At the DFT (PBE) level, neutral gold on the magnesium site (next to 3 Au and 9 Mg) in rhombohedral AuMg$_5$ (R32, rhombohedral) (supercell of 24 atoms) shows a mean density of states in a window of roughly ±0.4 eV centred on E$_F$ of 0.354 states/eV per atom. At the DFT (r2SCAN) level, monoclinic Ge$_2$Sb$_2$Te$_5$ (010) (Cm, monoclinic) (9.0 Å thick) shows a surface energy per unit area of 0.21 J/m².